{"formula": "Mo1 Ti5", "sg": "P-1", "case": "(110) face, 10.5 Å film", "xc": "hybrid DFT (HSE06)", "DOS within ~0.2 eV of EF [states/eV per atom]": 0.863}
{"formula": "Co1 Ir1 Zn1 Zr1", "sg": "F-43m", "case": "(110) face, 6.5 Å film", "xc": "DFT (r2SCAN)", "DOS within ~0.2 eV of EF [states/eV per atom]": 0.801}
{"formula": "As1 In3 S2", "sg": "Immm", "case": "(100) face, 7.9 Å film", "xc": "r2SCAN+SOC", "DOS within ~0.2 eV of EF [states/eV per atom]": 0.161}
{"formula": "Mn1 Sb1 Ti1", "sg": "P4/nmm", "case": "(001) face, 6.0 Å film", "xc": "r2SCAN+rVV10", "DOS within ~0.2 eV of EF [states/eV per atom]": 0.391}
{"formula": "Co1 Fe3 Mn1", "case": "thin (010)-oriented layer, about 8 Å thick (on the ordered crystal's own axes), with Ni for the outermost Mn", "xc": "DFT (PBEsol)", "DOS within ~0.2 eV of EF [states/eV per atom]": 1.231, "spin polarization around the Fermi energy [%]": -2.75, "largest atomic spin magnetic moment [μB]": 2.717}
{"formula": "Al1 Mo1", "sg": "Fd-3m", "case": "(110) face, 6.5 Å film", "xc": "DFT-LDA", "DOS within ~0.2 eV of EF [states/eV per atom]": 0.762}
{"formula": "Al4 Ni2 Pt1 Ru1", "sg": "P4mm", "case": "(110) face, 4.2 Å film", "xc": "hybrid DFT (HSE06)", "remark": "doubtful", "DOS within ~0.2 eV of EF [states/eV per atom]": 0.382}
{"formula": "C1 N3 Zr4", "sg": "P4/mmm", "case": "(110) face, 9.2 Å film", "xc": "hybrid DFT (HSE06)", "DOS within ~0.2 eV of EF [states/eV per atom]": 0.213}
{"formula": "Cu1 Ni2", "sg": "I4_1/amd", "case": "(001) face, 5.2 Å film", "xc": "HISS", "DOS within ~0.2 eV of EF [states/eV per atom]": 0.158, "spin polarization around the Fermi energy [%]": 9.71, "largest atomic spin magnetic moment [μB]": 0.948}
{"formula": "NiAs-type IrSn", "sg": "P6_3/mmc", "case": "(110) face, 10.4 Å film", "xc": "WC", "DOS within ~0.2 eV of EF [states/eV per atom]": 0.422}
{"formula": "N1 Sc6 Sn2", "sg": "Fm-3m", "case": "(111) face, 15.4 Å film", "xc": "DFT (r2SCAN)", "DOS within ~0.2 eV of EF [states/eV per atom]": 1.164}
{"formula": "V3Si2", "sg": "P4/mbm", "case": "(100) surface, 12.6 Å film", "xc": "DFT (r2SCAN)", "DOS within ~0.2 eV of EF [states/eV per atom]": 0.715}
{"formula": "Mg6AuGa", "case": "(100) film, about 7 Å thick ({110} on the underlying tetragonal axes)", "xc": "DFT (r2SCAN)", "DOS within ~0.2 eV of EF [states/eV per atom]": 0.329}
{"formula": "Au2 Ga1 Mg3 Y3", "sg": "P-62m", "case": "(10-10) face, 19.7 Å film", "xc": "DFT (r2SCAN)", "remark": "doubtful", "DOS within ~0.2 eV of EF [states/eV per atom]": 0.643}
{"formula": "TiTaIr2", "sg": "P4/mmm", "case": "(110) surface, 10.2 Å film", "xc": "DFT (r2SCAN)", "DOS within ~0.2 eV of EF [states/eV per atom]": 0.682}
{"formula": "Hf1 N4 Ti1 Zr2", "sg": "P3m1", "case": "(11-20) face, 4.6 Å film", "xc": "DFT (PBEsol)", "DOS within ~0.2 eV of EF [states/eV per atom]": 0.656}